DFT results

Y2VRh3 (space group R-3m) / LAK (remark: doubtful: it includes the strain energy of another functional's geometry) / energy of formation -0.7 eV/atom